{"formula": "ordered Hf0.5Zr0.5O2", "sg": "Pc", "case": "yttrium–lanthanum defect pair (Y_Hf–La_Hf), polar orthorhombic phase, Hf and Zr in alternate (001) planes, charge -1, spin 1/2, about C1 symmetry, nucleus: La with 8 O at 2.29 to 2.98 Å, part of the defect, 2.29 Å from the atom with the most spin", "xc": "r2SCAN on HSE06 geometries", "remark": "this charge is never the stable one; the isotropic part lacks core polarization", "¹³⁹La isotropic hyperfine coupling constant [MHz]": 142, "anisotropic HF constant b of ¹³⁹La (defined by A∥ = a + 2b) [MHz]": 55.5}
{"formula": "hexagonal La2O3", "sg": "P-3m1", "case": "Sb on La's site, charge +1, spin 1/2, about C3v symmetry, nucleus: La with 7 O at 2.34 to 2.66 Å, 3.65 Å from the atom with the most spin, mean of 3 alike", "xc": "DD-PBE0 on HSE06 geometries", "remark": "this charge is never the stable one; the isotropic part lacks core polarization", "¹³⁹La isotropic hyperfine coupling constant [MHz]": 8.12, "anisotropic HF constant b of ¹³⁹La (defined by A∥ = a + 2b) [MHz]": 0.89}